DFT results

Bi2GeTe4 in R-3m was studied in r2SCAN+D4, where its ρ equals 7.24 g/cm³ and its E_hull (compound itself excluded from the hull) equals 27 meV per atom. As measured, it has a density of 7.512 g/cm³ (trigonal, X-ray density). Within DFT-r2SCAN, Sc3Ir4Zn in P4/mmm is found to have a cell volume per atom of 16 A^3/atom. Within r2SCAN+U, LiMn2(PO4)2·2H2O in P1 is found to have a ρ of 3.01 g/cm³ and an E_hull (compound itself excluded from the hull) of 19 meV per atom. The (20-21) facet of Nb4AlC2 in P63/mmc was studied in DFT-PBEsol, where its workfunction equals 4.2 eV.